| compound | symmetry | system | theory | remark | result |
|---|---|---|---|---|---|
| Si–N bond scission by N(CH3)4⁺/OH⁻ in water for the SiF3-N(SiH3)2 cluster model of silicon nitride | - | 3 extra explicit H2O, [preassociated etchant] = 1 M, associative mechanism | r2SCAN-D4/SMD//B3LYP-D4 | this method missed its lab check; ωB97M-V's Si-N barriers are far below those from measured etch rates | Gibbs energy barrier at 25 °C (largest rise from the reactants or any minimum reached first) 70.6 kJ/mol; log10 of the Eyring rate per bond in s⁻¹ (25 °C, 1 mol/L of preassociated etchant) 0.4 |
| gas-phase dissociative ionization e⁻ + MoO2Cl2(NHMe2) → MoOCl2(NHMe2)⁺ + O + 2 e⁻ | - | - | r2SCAN-D4//ωB97X-D3(BJ) | not checked against measurements | thermochemical threshold energy at 0 K 12.95 eV |
| amorphous 4:2:3 indium-gallium-zinc oxide | - | In atom (with a share of the trapped electrons; neighbours O at 2.16, 2.18, 2.24, 2.25 and 2.28 Å; nearest metal In at 2.80 Å; 4.8 Å from the defect) at interstitial H (charge -1; as a hydroxyl; nearest metals In at 2.6 Å, In at 2.7 Å, In at 2.8 Å, In at 2.8 Å and Zn at 3.1 Å) | r2SCAN ΔSCF | not checked against measurements; a learned potential made the glass; it may ionize in a larger cell; metals trap two of the electrons, and in HSE06 such forms are almost never as stable as charge +1; includes a lasting rearrangement of the glass; without the cell's charged background, about 0.2 eV higher per unit of positive charge | core-level In 3d binding-energy shift (relative to its element's mean in the defect-free film) -0.39 eV |
| ordered ZrSb0.5P0.5 | P63/mmc, No. 194 | relaxed using the r2SCAN functional | r2SCAN + SOC | - | ballistic conductance per area (across the (0001) plane) 0.149 ×10¹⁵ S/m²; ballistic conductance per area (across the (10-10) plane) 0.194 ×10¹⁵ S/m²; ballistic conductance per area (across the (11-20) plane) 0.199 ×10¹⁵ S/m²; ballistic conductance per area (across the (10-11) plane) 0.194 ×10¹⁵ S/m² |